DFT results

Co4 Cr3 Fe1 in Pmm2 / GGA-PBEsol / calculated band gap 0.00 eV
Ba1 O6 Rh2 Sr1 in P3m1, +1.2% biaxial strain in the (0001) plane / r²SCAN / strain normal to the (0001) plane -0.176 %
Cs4 Ir1 S4 in C2/m / GGA-PBEsol (remark: not the ground state) / formation energy -0.77 eV per atom
Bi2 Hf6 Sn1 in P-6 / GGA-PBEsol / volume 22.3 Å³ per atom
Cu1 Ir1 Nb2 Ti2 in P4/mmm / PET-MAD-S 1.6 (machine-learned potential) / formation energy -0.30 eV per atom
CdSnMg2O4 in Pmm2 / MACE-MPA-0 (machine-learned potential) / lowest optical phonon at the zone centre (negative if imaginary) 34.90 cm⁻¹
Ag1 Co6 Ni1 in P4/mmm, at 9 GPa / r2SCAN+rVV10 / density of states within about 0.2 eV of the Fermi level 0.739 states/eV per atom / spin polarisation near the Fermi level -66.13 % / largest spin moment on one atom 1.986 μB
V1 W1 in Cmmm / r²SCAN / bulk modulus 256 GPa